First-principles data

Formula & System & Method & Remark & Result \\
\hline
amorphous InGaZnO$_4$ with a low mass density of 4.75 g cm⁻³ & O atom (neighbours Ga at 1.89 Å (which has 4 O), Zn at 2.00 Å (2 O), Zn at 2.13 Å (4 O), In at 2.21 Å (5 O); 2.5 Å from the defect) at an O vacancy (charge 0; the missing O was bonded to 2 In and 1 Zn; nearest metals Zn at 1.6 Å, In at 1.9 Å, In at 2.5 Å, Ga at 3.0 Å and Ga at 3.5 Å), 1 eV broadening, energy scale calibrated to ZnO's measured peak & LAK with a full core hole on r2SCAN geometries & such values missed their lab check; a learned potential made the glass & O K-edge onset energy (σ = 0.25 Mb) 531.43 eV; centroid energy of the O K-edge absorption spectrum between 528 and 548 eV 538.40 eV; E$_{peak}$ (O K-edge XAS, peak 1 of 3) 533.4 eV; absorption peak position E$_{peak}$ at the O K edge (peak 2 of 3) 537.9 eV; O K-edge XANES peak position (peak 3 of 3) 542.4 eV \\
amorphous indium gallium zinc oxide with an atomic ratio of In:Ga:Zn = 1:4:1 & O atom (neighbours Ga at 1.85 Å (which has 5 O), Ga at 1.86 Å (4 O), Zn at 2.05 Å (5 O), Ga at 2.07 Å (6 O)), defect-free, quenched sample 7, 1 eV broadening, energy scale calibrated to ZnO's measured peak & r2SCAN with a full core hole & such values missed their lab check; a learned potential made the glass & O K-edge onset energy (σ = 0.25 Mb) 533.34 eV; centroid energy of the O K-edge absorption spectrum between 528 and 548 eV 539.47 eV; E$_{peak}$ (O K-edge XAS, peak 1 of 4) 535.0 eV; absorption peak position E$_{peak}$ at the O K edge (peak 2 of 4) 541.5 eV; O K-edge XANES peak position (peak 3 of 4) 543.7 eV; photon energy of the 4th of 4 absorption maxima at the oxygen K edge 547.3 eV \\
amorphous Ga-Zn oxide (Ga:Zn = 1:5) & O atom (neighbours Ga at 1.86 Å (which has 5 O), Ga at 1.90 Å (4 O), Zn at 2.04 Å (4 O), Zn at 2.17 Å (4 O)), defect-free, quenched sample 6, 1 eV broadening, energy scale calibrated to ZnO's measured peak & r2SCAN with a full core hole & such values missed their lab check; a learned potential made the glass & O K-edge onset energy (σ = 0.25 Mb) 532.86 eV; centroid energy of the O K-edge absorption spectrum between 528 and 548 eV 538.76 eV; E$_{peak}$ (O K-edge XAS, peak 1 of 3) 535.1 eV; absorption peak position E$_{peak}$ at the O K edge (peak 2 of 3) 540.2 eV; O K-edge XANES peak position (peak 3 of 3) 542.4 eV \\
amorphous Ga-Zn oxide (Ga:Zn = 2:1) & mean spectrum of 8 random O atoms, defect-free, quenched sample 6, 1 eV broadening, energy scale calibrated to ZnO's measured peak & r2SCAN with a full core hole & such values missed their lab check; a learned potential made the glass & O K-edge onset energy (σ = 0.25 Mb) 532.75 eV; centroid energy of the O K-edge absorption spectrum between 528 and 548 eV 538.81 eV; photon energy hν of the single maximum in the O K-edge photoabsorption cross-section 534.7 eV \\
amorphous In-Ga-O with In:Ga = 1:5 & O atom (neighbours Ga at 1.84 Å (which has 4 O), Ga at 1.96 Å (5 O), In at 2.12 Å (5 O)), defect-free, quenched sample 7, 1 eV broadening, energy scale calibrated to ZnO's measured peak & LAK with a full core hole on r2SCAN geometries & such values missed their lab check; a learned potential made the glass & O K-edge onset energy (σ = 0.25 Mb) 532.07 eV; centroid energy of the O K-edge absorption spectrum between 528 and 548 eV 538.68 eV; E$_{peak}$ (O K-edge XAS, peak 1 of 3) 535.0 eV; absorption peak position E$_{peak}$ at the O K edge (peak 2 of 3) 537.0 eV; O K-edge XANES peak position (peak 3 of 3) 539.3 eV \\
amorphous indium gallium zinc oxide with an atomic ratio of In:Ga:Zn = 2:3:1 & O atom (neighbours Ga at 1.87 Å (which has 4 O), In at 2.25 Å (5 O), In at 2.25 Å (5 O), In at 2.41 Å (6 O)), defect-free, quenched sample 5, 1 eV broadening, energy scale calibrated to ZnO's measured peak & r2SCAN with half a core hole & such values missed their lab check; a learned potential made the glass & O K-edge onset energy (σ = 0.25 Mb) 531.68 eV; centroid energy of the O K-edge absorption spectrum between 528 and 548 eV 538.68 eV; E$_{peak}$ (O K-edge XAS, peak 1 of 3) 533.1 eV; absorption peak position E$_{peak}$ at the O K edge (peak 2 of 3) 537.4 eV; O K-edge XANES peak position (peak 3 of 3) 543.4 eV \\
amorphous In-Ga-O with In:Ga = 1:2 & O atom (neighbours Ga at 1.96 Å (which has 5 O), Ga at 2.02 Å (5 O), In at 2.14 Å (5 O), Ga at 2.24 Å (6 O)), defect-free, quenched sample 1, 1 eV broadening, energy scale calibrated to ZnO's measured peak & r2SCAN with half a core hole & such values missed their lab check; a learned potential made the glass & O K-edge onset energy (σ = 0.25 Mb) 532.39 eV; centroid energy of the O K-edge absorption spectrum between 528 and 548 eV 538.79 eV; E$_{peak}$ (O K-edge XAS, peak 1 of 3) 534.9 eV; absorption peak position E$_{peak}$ at the O K edge (peak 2 of 3) 539.8 eV; O K-edge XANES peak position (peak 3 of 3) 543.7 eV \\